DFT results

BN (boron nitride) (R-3m) / derived from HSE06 and from the Bethe-Salpeter equation (on r2SCAN's bands) / lowest singlet excitation energy from the smallest HSE06 direct band gap less the exciton binding energy: 4.68 eV
CsScW2O8 (P-3m1) / derived from HSE06 and from the Bethe-Salpeter equation (on r2SCAN's bands) / lowest singlet excitation energy from the smallest HSE06 direct band gap less the exciton binding energy: 3.87 eV